Computed values

According to r2SCAN meta-GGA, Gd2O2Se2V (space group R-3m) has a formation energy per atom of -2.69 eV atom⁻¹. At the r2SCAN meta-GGA level, intermetallic HfAl2 (space group I41/amd) shows a formation energy per atom of -0.48 eV atom⁻¹. At the r2SCAN meta-GGA level, magnesium molybdenum oxide (Mg3Mo2O9) (space group Pnma) shows a formation energy per atom of -2.54 eV atom⁻¹. According to r2SCAN meta-GGA, Zn3W3O8 (space group R-3m) has a formation energy per atom of -1.78 eV atom⁻¹. According to r2SCAN meta-GGA, NdThTaSiO8 (space group C2) has a formation energy per atom of -3.52 eV atom⁻¹. At the r2SCAN meta-GGA level, intermetallic Tm3Ni6Zn2 (space group Im-3m) shows a formation energy per atom of -0.48 eV atom⁻¹. According to GGA-PBEsol, palladium selenide (Pd6Se) (space group P4/mmm) has a formation energy per atom of -0.10 eV atom⁻¹. According to r2SCAN meta-GGA, sodium copper aluminum oxide (Na3CuAl4O8) (space group P1) has a formation energy per atom of -2.62 eV atom⁻¹. According to r2SCAN meta-GGA, tantalum platinum germanide (Ta4Pt5Ge5) (space group I-4) has a formation energy per atom of -0.53 eV atom⁻¹. At the r2SCAN+rVV10 level, lithium bismuth selenide (LiBiSe2) (space group C2/c) shows a formation energy per atom of -0.82 eV atom⁻¹. According to r2SCAN meta-GGA, Cs4MgO8PoRb2V2 (space group I-4) has a formation energy per atom of -2.21 eV atom⁻¹. According to r2SCAN+rVV10, B28Cl14CsY21 (space group P-3) has a formation energy per atom of -1.23 eV atom⁻¹. At the HSEsol level, Bi8Ge6O25 (space group P1) shows a formation energy per atom of -1.45 eV atom⁻¹. According to r2SCAN+rVV10, mercury beryllium oxide (HgBeO2) (space group P21) has a formation energy per atom of -1.66 eV atom⁻¹. According to r2SCAN+U, iron(III) oxyfluoride (space group Cmmm) has a formation energy per atom of -2.05 eV atom⁻¹. At the r2SCAN+rVV10 level, rubidium lithium scandium oxide (RbLi2Sc3O6) (space group P-3m1) shows a formation energy per atom of -3.16 eV atom⁻¹. According to r2SCAN meta-GGA, ordered ZnTe0.5Se0.5 (space group R3m) has a formation energy per atom of -0.68 eV atom⁻¹. At the r2SCAN meta-GGA level, Hf7S24Sb4TaTl3 (space group P312) shows a formation energy per atom of -1.20 eV atom⁻¹. According to r2SCAN meta-GGA, Ba2Na2O6 (space group C2/m) has a formation energy per atom of -1.72 eV atom⁻¹. According to r2SCAN meta-GGA, yttrium cobalt carbide (YCoC) (space group P42/mmc) has a formation energy per atom of -0.37 eV atom⁻¹. At the r2SCAN meta-GGA level, yttrium indium sulfide (Y3InS6) (space group Ia-3) shows a formation energy per atom of -1.96 eV atom⁻¹. According to r2SCAN meta-GGA, zirconium diphosphide (space group C2/m) has a formation energy per atom of -0.94 eV atom⁻¹. According to HSE06 hybrid DFT, ordered In0.5Al0.5Te (space group I4/mcm) has a formation energy per atom of -0.48 eV atom⁻¹. According to r2SCAN+rVV10, silver sulfide (AgS2) (space group Pbcm) has a formation energy per atom of 0.04 eV atom⁻¹.